Calculated properties

[r²SCAN] amorphous InGaZnO4 of low density (5.53 g/cm³), In atom (bonded to 6 O at 2.10 to 2.38 Å), defect-free, quenched sample 1 (remark: such values missed their lab check, which had only other elements; a learned potential made the glass): ¹¹⁵In NMR quadrupolar coupling parameter C_Q = -161 MHz, electric-field-gradient (EFG) asymmetry η = 0.83